LDA run on SiC (P63/mmc) (remark: doubtful: it includes the strain energy of another functional's geometry) finished: energy relative to the R3m structure = 729.0 meV/atom
PBEsol+U run on zinc-blende ZnS (F-43m) (remark: doubtful: it includes the strain energy of another functional's geometry) finished: energy relative to the R3m structure = -1.08 meV/atom